DFT results

MgSeTe5Zn5 [P3m1, #156], Sb_Mg, substitution level 1/4
functional: r2SCAN+D3(BJ)
total magnetization of the cell: 1 μ_B
max. atomic spin moment m_s: 0.391 μ_B

InGaZnO4 (IGZO) [R3m, #160], Pb_In, substitution level 1/4
functional: DFT-LDA
remark: doubtful: the k-mesh, or the interpolation on it, may be too coarse
total magnetization of the cell: 0.124 μ_B
max. atomic spin moment m_s: 0.029 μ_B

AsIn3N2 [P3m1, #156], Sn_As (site 2 of 2), substitution level 1/6
functional: SOGGA
remark: doubtful
total magnetization of the cell: 0.198 μ_B
max. atomic spin moment m_s: 0.031 μ_B

thortveitite-type In2Ge2O7 [C2/m], Ru substituting for In, 1 in 6
functional: DFT-LDA
total magnetization of the cell: 1.074 μ_B
max. atomic spin moment m_s: 0.815 μ_B

YSeF (yttrium fluoroselenide) [Pnma, #62], P_Se, substitution level 1/8
functional: r²SCAN
total magnetization of the cell: 1.002 μ_B
max. atomic spin moment m_s: 0.344 μ_B

copper platinum fluoride CuPtF6 [P-1, #2], Cr_Cu (site 1 of 2), substitution level 1/6
functional: PBEsol+U
total magnetization of the cell: 7 μ_B
max. atomic spin moment m_s: 2.832 μ_B

Cd2Zn3S3Se2 [Cm], neutral Cd vacancy (next to 1 S and 3 Se), 30-atom cell
functional: GGA-PBEsol
remark: doubtful
total magnetization of the cell: 0.180 μ_B
max. atomic spin moment m_s: 0.024 μ_B

alpha-NiMoO4 [C2/m], Al substituting for Ni (site 1 of 2), 1 in 4
functional: LDA+SOC
total magnetization of the cell: 4.991 μ_B
max. atomic spin moment m_s: 1.360 μ_B
largest single-atom μ_orb (magnitude): 0.150 μ_B